DFT results

formula  space group  case  theory  theoretical E_gap [eV]  expt.
ordered Ge₀.₂Si₀.₈C  P3m1  on the lattice of SnSi4C5  PBE+D2  1.56  -
Ba2Ni5Ge4  C2/m  +1.6% biaxial strain in the (010) plane  PBEsol  0.00  -
K₂Na₂OCl₂  I4/mmm  -  HSE06@PBE  2.71  -
GaN  -  at 6 GPa  GW (G0W0@PBE)  3.11  GaN (2H, P63mc) at ambient pressure: band gap 3.39 eV (300 K)